Calculated properties

| Compound | System | Method | ²⁷Al CQ [MHz] | Voronoi spin population of the atom [electrons] |
|---|---|---|---|---|
| aluminium nitride | complex of a missing aluminum atom and a gallium-on-aluminum substitution (v(Al)–Ga(Al)), charge -1, spin 1, about C1 symmetry, nucleus: Al with 4 N at 1.87 to 1.90 Å, 1.87 Å from the atom with the most spin | r²SCAN on HSE06 geometries | 3.62 | -0.002 |
| corundum (aluminum(III) oxide) | complex of a silicon-on-aluminum substitution and a calcium-on-aluminum substitution (Si(Al)–Ca(Al)), charge +2, spin 1, about C1 symmetry, nucleus: Al with 6 O at 1.80 to 2.15 Å, 5.86 Å from the atom with the most spin | DD-PBE0 on HSE06 geometries | -7.06 | -0.008 |